DFT results

compound; system; theory; remark; ⟨d⟩ of the stretching bonds [angstrom]
Si(100)-(2×1), with one OH and one H on each dimer, and every OH on the same side of the row; "band of the Mo-Cl stretch of Cl bonded to Mo (mixed with the skeletal bend at Mo bonded to Cl and three O; one mode per cell) at the reacting site after the step O-H* + MoO2Cl2 → O-MoO2Cl* + HCl, 1.2 nm² cell"; rev-vdW-DF2; the product may have lower forms; 2.273
OH-terminated α-cristobalite SiO₂(101) with 4.9 single Si-OH groups per nm²; band of the O-H stretch of weakly hydrogen-bonded OH bonded to Si (one mode per cell) at the reacting site after the step O-MoCl4* + H2O → O-MoCl3(OH)* + HCl (earlier: MoCl5 binds at O-H and loses Cl as HCl), cell area 1.6 nm²; rev-vdW-DF2; the product may have lower forms; 0.985